Computed values

Compound & Symmetry & Functional & Remark & Result \\
\hline
(010) NaTmW2O8 surface & P2/c, monoclinic & r²SCAN & 4f levels left out & VBM depth below vacuum 7.80 eV \\
(041) LiZnI3 surface & Cmc2_1, orthorhombic & r2SCAN+rVV10 & perhaps lowered by a distortion & γ_surf 0.23 J/m^2 \\